DFT results

[LDA] Al6Se5S [P3m1], +3% biaxial strain in the (0001) plane, other dimensions held: electron effective mass = 0.50 m₀
[PBEsol] BaCaBiBr [R-3m]: electron effective mass = 0.64 m₀
[LDA] CSe2 (carbon diselenide) [P42/mnm], at 1 GPa: electron effective mass = 0.57 m₀
[LDA] ScNbO4 [Cmmm], +0.8% uniaxial strain along [100]: electron effective mass = 0.78 m₀
[r2SCAN] Zn2SnGeN4 [Pmn21]: electron effective mass = 0.13 m₀
[LDA] Zn4S2SeTe [Pm], -2.4% biaxial strain in the (001) plane, other dimensions held: electron effective mass = 0.14 m₀
[rVV10] CH8N4O4Te [P-1]: electron effective mass = 1.02 m₀
[rev-vdW-DF2] TlInCl6 [C2], -2.4% biaxial strain in the (001) plane: electron effective mass = 0.65 m₀